Calculated properties

NiSi (P4/mmm) by PET-OMat-S (machine-learned potential) -> heat of formation -0.29 eV per atom; vs measured: NiSi (Pnma): formation enthalpy -85.3 kJ/mol, or -0.442 eV/atom (298 K)
Ir₂RuPtSi₈ (Pmm2) by r²SCAN -> heat of formation -0.46 eV per atom
HfMoC₂ (P4/mmm) by GGA-PBEsol -> heat of formation -0.45 eV per atom
YSc₂Ga₃N₆ (P3m1) by PET-OMAD-S (machine-learned potential) -> heat of formation -1.03 eV per atom
In₂GaAlN₄ (I4̄) by PBE+D3 (remark: doubtful: it includes the strain energy of another functional's geometry) -> heat of formation -0.58 eV per atom
Pb₃CdSn₂S₆ (Cmmm) by GGA-PBEsol -> heat of formation -0.51 eV per atom
SrCaSn₂O₆ (Fm3̄m) by r²SCAN (remark: doubtful: it includes the strain energy of another functional's geometry) -> heat of formation -2.42 eV per atom
LiNiNbO₄ (P4₃22) by PBE+U -> heat of formation -2.41 eV per atom